DFT results

Crystal & Space group & Case & Theory & Relative energy E$_{rel}$ (reference: P-3m1 structure) [meV atom⁻¹] \\
\hline
La2O3 & P6/mmm & started as P321 & PBEsol & 248.7 \\